r2SCAN with half a core hole gives an O atom (neighbours In at 2.01 Å (which has 4 O), In at 2.17 Å (6 O), In at 2.30 Å (6 O), Zn at 2.32 Å (5 O); 2.28 Å from the defect) at an O vacancy (charge +2; the missing O was bonded to 2 In and 1 Zn; nearest metals Zn at 2.0 Å, In at 2.4 Å, In at 2.6 Å, In at 3.1 Å and Zn at 3.1 Å) in non-crystalline In–Ga–Zn oxide with [In]:[Ga]:[Zn] = 4:2:3 (remark: such values missed their lab check; a learned potential made the glass) an oxygen K-edge absorption threshold shift ΔE relative to the same atom in the absence of the defect of -0.49 eV and an O K-edge absorption centroid shift relative to the same atom without the defect of -0.03 eV.
transition-state theory on r2SCAN+rVV10 gives the reaction Hf(NMe2)4 → C8H23HfN4* + H* (by C-H scission; Hf(NMe2)4 = tetrakis(dimethylamido)hafnium) at a full inhibitor layer of isopropanol (bound by iPrOH → C3H7O* + ½ H2; 4.0 per nm²) on bare W(110) surface (1.48 nm² surface unit cell, gas-phase pressure of 10 Pa) (remark: not checked against measurements; assumes that the H is carried off; other bonds change too; with estimated vibrations) a log10 of the site-normalised net rate (s⁻¹) at 150 °C, parallel reactions not considered of -13.5, a log10 of the site-normalised net rate (s⁻¹) at 250 °C, parallel reactions not considered of -12.2 and a log10 of the site-normalised net rate (s⁻¹) at 350 °C, parallel reactions not considered of -11.3.
RPBE gives interstitial O at the asymmetric 70° grain boundary (10 -6 -4 1)/(8 -6 -2 -9) in hcp Ru (site ranked 3 of 137 from the most stable by a learned potential, 0.99 solute atoms per nm²) (remark: not checked against measurements) an E_seg relative to the most stable site in bulk Ru (negative if bound) of -2.29 eV.
rev-vdW-DF2 on r2SCAN+rVV10 geometries gives one Kr atom in BPSG dielectric containing three boron and two phosphorus atoms per 14 silicon atoms (represented by Si28B6P4O75) (at the minimum-energy site of one simulation cell, centre 2.9 Å from the closest atom of the guest-free glass, closest contact Kr···O = 3.12 Å) (remark: not checked against measurements; the glass is a bond-switching model) a solution energy (relative to the free gas, negative if bound) of -0.12 eV.
HSE06 ΔSCF on r2SCAN geometries predicts that an O atom (neighbours Ga at 1.93 Å (which has 3 O), Ga at 1.93 Å (6 O), In at 2.19 Å (6 O); 3.29 Å from the defect) at an O vacancy holding one H (charge -1; as H on metal; the missing O was bonded to 3 In and 1 Ga; nearest metals Ga at 1.7 Å, In at 1.8 Å, In at 2.5 Å, Ga at 3.6 Å and Ga at 3.7 Å) in amorphous In-Ga oxide (In:Ga = 1:1) (remark: not checked against measurements; a learned potential made the glass; metals trap two of the electrons, and in HSE06 such forms are almost never as stable as charge +1; without the cell's charged background, about 0.2 eV higher per unit of positive charge) has a ΔBE(O 1s) relative to the O mean in the defect-free film of -0.69 eV.
LAK on r2SCAN geometries gives an In atom (bonded to 5 O; 2.23 Å from the defect) at an O vacancy (charge +2; the missing O was bonded to 4 In; nearest metals In at 2.2 Å, In at 2.4 Å, In at 2.4 Å, In at 2.7 Å and In at 4.0 Å) in amorphous In2O3 (a-In2O3) (remark: such values missed their lab check, which had only other elements; a learned potential made the glass) a C_Q (e²qQ/h) of ¹¹⁵In of 118 MHz.
r2SCAN predicts that an O atom (bonded to 2 In and 2 Zn; 3.33 Å from the defect) at an O vacancy (charge 0; the missing O was bonded to 1 In and 3 Zn; nearest metals In at 1.7 Å, Zn at 1.7 Å, Zn at 1.7 Å, Zn at 2.6 Å and Zn at 3.3 Å) in a-InZnO (In:Zn = 1:1) (remark: such values missed their lab check; a learned potential made the glass) has a nuclear quadrupole coupling constant C_Q of ¹⁷O of 1.52 MHz and a quadrupolar asymmetry parameter ηQ of 0.29.
HSE06 predicts that La,Mo-codoped polar orthorhombic HfO2 (Pca2₁) with 6.25% La and 3.12% Mo on the cation sites (σ = 0, Hf29La2MoO64 SQS (one configuration), monodomain, direction 1 = longest axis, direction 3 = +P defined from the fluorite structure) (remark: not checked against measurements) has an elastic tensor component C44 of 86 GPa, an elastic tensor component C55 of 63 GPa and an elastic tensor component C66 of 105 GPa.
ωB97M-V//ωB97X-D3(BJ) predicts that gaseous GaCl2(AsH3) (name: (arsine)dichlorogallium) has a weight of Ga-centered 4s orbitals in the relaxed anion's excess-electron orbital of 43 %, a weight of Cl-centered 3p orbitals in the relaxed anion's excess-electron orbital of 38 %, a weight of Ga-centered 4p orbitals in the relaxed anion's excess-electron orbital of 14 %, an added-electron orbital character not attributable to occupied free-atom shells (geometry-optimized anion) of 4 % and an RMS orbital radius of the additional electron in the relaxed negative ion of 2.1 Å.
r2SCAN with a full core hole predicts that an O atom (neighbours Zn at 1.96 Å (which has 4 O), In at 2.15 Å (5 O), In at 2.16 Å (6 O), In at 2.25 Å (6 O)) in non-crystalline In–Ga–Zn oxide with [In]:[Ga]:[Zn] = 2:1:2 (non-defective cell, melt-quench realization 4, spectrum broadened by 1 eV, photon energies calibrated using the experimental ZnO peak) (remark: such values missed their lab check; a learned potential made the glass) has an oxygen K-edge photoabsorption onset (defined by σ reaching 0.25 Mb) of 531.66 eV, a centre of gravity of the oxygen K-edge X-ray absorption spectrum over 528–548 eV of 538.37 eV, an O K-edge NEXAFS peak position (1st of 2) of 534.0 eV and an absorption peak position E_peak at the O K edge (peak 2 of 2) of 538.3 eV.
r2SCAN+rVV10 gives the band of the O-H stretch of hydrogen-bonded OH bonded to Si (mixed with the N-H stretch of hydrogen-bonded NH bonded to two Si; the lower in wavenumber of 2 such; one mode per cell) on amorphous Si2N2O surface terminated with 1.7 NH2, 3.4 OH and 3.4 NH groups per nm² (slab model with a cell area of 1.2 nm²) (remark: such values missed their lab check in r2SCAN+rVV10; one small patch, and a learned potential made the glass) a harmonic normal-mode frequency of 3576 cm-1 and a harmonic frequency of the deuterated isotopologue (D replacing H) of 2604 cm-1.
r2SCAN gives B on Si's site next to F on C's site in 4H-SiC (P63mc) (4H polytype, charge +2, on the Si site with 4 C at 1.88 to 1.89 Å and the C site with 4 Si at 1.88 to 1.90 Å, atom: F with 3 Si at 1.93 to 2.33 Å, part of the defect) a net Bader charge on F in the ground state of -0.93 e.
DD-r2SCAN predicts that Al on Zn's site next to a vacancy of O in InGaZnO4 (P2/m) (with its cations ordered, on the O site with 2 Ga + 2 Zn neighbours at a mean 2.03 Å, net spin 1 μB at charge +2 and 0 μB at charge +1, in a metastable form at charge +2) (remark: one charge is never the lowest (negative U); the pair isn't bound at some charges) has an E(+2/+1) - E_VBM of 2.26 eV and an E_CBM - E(+2/+1) of 1.82 eV.
r2SCAN-D4//PBE0-D3(BJ) gives the gas-phase reaction MoBr4 + SiH4 → MoHBr3 + SiH3Br (remark: not checked against measurements) an enthalpy change of the reaction at 298 K of 45.7 kJ/mol.
transition-state theory on rev-vdW-DF2//r2SCAN+rVV10 gives the reaction RuO4 → RuO3* + O* at a full inhibitor layer of acetylacetone (enol) (bound by Hacac → C5H7O2* + ½ H2; 3.4 per nm²) on bare TiN(100) (1.78 nm² cell, gas at 10 Pa) (remark: not checked against measurements; each molecule is taken to wait as the bound ion; from a constrained structure, not a true saddle; its electronic state is in doubt; the adsorbed precursor is ionized, so this holds only at about one per cell; the rate leaves out the wait in a deeper state, so may be far too fast; the top may be a constrained point on the way into the layer; with estimated vibrations) an Arrhenius activation energy Ea with the adsorbed state as initial state, T = 250 °C of 1.14 eV and a common logarithm of the forward reaction rate coefficient (per second, from the adsorbed state) at 250 °C of 1.1.
transition-state theory on HSE06-D3(BJ)//r2SCAN+rVV10 gives the reaction O-H* + Si(nPr)Cl3 → O-Si(nPr)Cl2* + HCl (Si(nPr)Cl3 = trichloro(propyl)silane) on amorphous SiO2 with 4.1×10¹⁴ OH/cm² (1.45 nm² surface unit cell, gas-phase pressure of 10 Pa) (remark: r2SCAN+rVV10 missed its lab check on sticking probabilities; one patch of a glass that a learned potential made; the slab has a lower form) a log10 of the site-normalised net rate (s⁻¹) at 150 °C, parallel reactions not considered of -7.9, a log10 of the site-normalised net rate (s⁻¹) at 250 °C, parallel reactions not considered of -6.8, a log10 of the site-normalised net rate (s⁻¹) at 350 °C, parallel reactions not considered of -6.1 and a log10 of the site-normalised net rate (s⁻¹) at 450 °C, parallel reactions not considered of -5.5.
harmonic transition-state theory on rev-vdW-DF2 gives SiIOH(ads) → OH(ads) + SiI(ads) on Mo3Si(110) with Si termination (remark: this method missed its lab check on barriers) a decadic logarithm of the forward rate coefficient in s⁻¹ at 200 °C of 6.3, a decadic logarithm of the forward rate coefficient in s⁻¹ at 300 °C of 7.3, a decadic logarithm of the forward rate coefficient in s⁻¹ at 400 °C of 8.0 and a log10 of the reverse rate constant in s⁻¹ at 300 °C, per site at unit coverages of 9.9.
PBEsol ΔSCF on r2SCAN+rVV10 geometries predicts that a Cl atom (bonded to Ta) of intact adsorbed TaCl5 on bare NiAl(110) surface (surface coverage 1.08 nm⁻²) (remark: its lab check passed, but had no case like this; a charge-transfer final state, so the main line may lie higher) has a Cl 2p3/2 BE (vs. EF, one-point calibration to experiment) of 197.76 eV.
PBEsol on HSE06 geometries gives a W-on-Hf substitution (WHf) in monoclinic hafnium oxide (P2_1/c) (charge -1, spin 3/2, about C1 symmetry, nucleus: O with 3 Hf at 2.07 to 2.13 Å and 1 W at 2.72 Å, 2.72 Å from the atom with the most spin) an isotropic hyperfine interaction with the oxygen-17 nucleus of -13.9 MHz, a ¹⁷O dipolar hyperfine coupling T (A∥ = a_iso + 2T) of -1.76 MHz, a ¹⁷O NQCC of 1.33 MHz and a site spin magnetisation (Voronoi-cell integration) of 0.065 electrons.
PBEsol gives a suspended (111)-oriented film, 2.94 nm in thickness, of platinum (Pt) (Fm-3m) (number of atomic layers: 13, T: 300 K, transport axis: [1-21]) (remark: not checked against measurements) a ballistic conductance per unit width at E − EF = -0.2 eV of 69.7 G₀/nm, a ballistic conductance per unit width at E − EF = -0.1 eV of 71.9 G₀/nm, a ballistic conductance per unit width at E − EF = +0.1 eV of 57.5 G₀/nm and a ballistic conductance per unit width at E − EF = +0.2 eV of 48.9 G₀/nm.
r2SCAN+rVV10 predicts that the reaction Si-N + NH3 → Si-NH2 + H-N of one molecule with one Si-N bond in amorphous Si3N4 (at one 1.74 Å bond picked as typical, with the attacked Si bonded to 4 N, and the leaving N to 3 Si at angles of 109° and 130° to the bond) (remark: a learned potential made the glass; the attacked bond doesn't fully break; a higher saddle may lie on the way) has a theoretical transition-state band gap at Γ of 3.27 eV.
LDA gives wurtzite AlN alloyed with Mg and Hf at 16.7% and 16.7% of the cation sites, respectively (zero stress, one Al32Mg8Hf8N48 special quasirandom structure (SQS), single-domain) (remark: not checked against measurements) a piezoelectric stress coefficient e33 of 2.58 C m⁻², a piezoelectric stress coefficient e31 of -0.73 C m⁻², a piezoelectric stress coefficient e15 of -0.32 C m⁻² and a substrate-clamped piezoelectric coefficient (e31,f) of -2.25 C m⁻².
transition-state theory on HSE06-D3(BJ)//r2SCAN+rVV10 gives the reaction P(SiH3)3(g) + Cl* → P(SiH3)2* + SiH3Cl(g) (exchange with a surface group; the two bonds swap partners) at a surface Ge atom next to Si on Cl-covered Si(001)-2×1 (2.36 nm² simulation cell) (remark: not checked against measurements) a common logarithm of the rate constant in s⁻¹ for the adsorbed reactant to cross the barrier at 800 °C of 5.6 and a common logarithm of the rate constant in s⁻¹ for the adsorbed reactant to cross the barrier at 1000 °C of 6.2.
DD-RSH-CAM gives Mg on B's site in Al7BN8 (Cm) (an ordered alloy) (remark: this method missed its lab check) an E(0/-1) - E_VBM of 0.96 eV and an E_CBM - E(0/-1) of 4.95 eV.